PbHfF8 (Amm2) / r²SCAN+rVV10 / atomic volume 11.5 A^3/atom
YGaF6 (R-3) / r²SCAN+rVV10 / atomic volume 13.6 A^3/atom
Li2PdCl6 (Pnnm) / HSE06+D3 / magnetization M 0.00 μB per atom
ordered Rb0.5Li0.5YO2 (R3m) / r2SCAN meta-GGA / mass per unit volume 4.56 g/cc / decomposition energy (negative if stable) 57 meV/atom / E_coh 5.76 eV/atom
Sr2Ca9O11 (P-1) / GW (G0W0 from r²SCAN) / theoretical band gap 6.28 eV
Zn2OF2 (P-3m1), (0001)-oriented surface / r²SCAN+rVV10 / surface formation energy 0.19 J/m^2
Co5Ir3P4 (P-42m) / DFT (PBE) / mass per unit volume 10.79 g/cc / decomposition energy (negative if stable) 39 meV/atom / E_coh 5.56 eV/atom / density of states at the Fermi level 0.44 per eV per atom
MoS2, doped with 10^20.51 cm⁻³ Nb, grown at 1100 °C with anion share 0.9 / VASP (PBEsol with hybrid band edges) (remark: in holes, at the solubility limit) / log₁₀ of the upper limit on doping in cm⁻³ 20.56
4H-SiC crystal grown at 1400 °C (anion share 1) with Ga incorporated at 10^18 cm⁻³ / VASP (PBEsol) / log10 of the hole concentration in cm⁻³ 17.45 / supersaturation in energy terms -0.258 eV
Cs3MgH5 (I4/mcm) / PET-MAD corrected by r²SCAN, by classical dynamics (remark: an upper limit) / base-10 logarithm of the hydrogen tracer diffusivity D* (or its upper bound) at 600 K and 2% vacancies on the H sublattice, by MD using a DFT-corrected machine-learning potential -5.65 cm²/s / log₁₀ of the 600 K H ionic conductivity σ (H vacancy fraction 2%, may be an upper limit) -0.87 log₁₀ of S/cm
ordered Mg0.5Zn0.5Se0.5S0.5 (P3m1) / DD-RSH-CAM with spin-orbit coupling / theoretical DD-RSH-CAM Eg(min. direct) − Eg(fundamental) 0.00 eV
Ba2Ru (Fm-3m) / DFT (PBE) / magnetization M 0.00 μB per atom